Computed values

CoGe$_2$ (cobalt digermanide) (Cmce) by r2SCAN meta-GGA => ε$_d$ of occupied Co states -1.82 eV
tungsten cobalt silicide WCoSi (F$\bar{4}$3m) by r2SCAN+rVV10 => ε$_d$ of occupied Co states -3.64 eV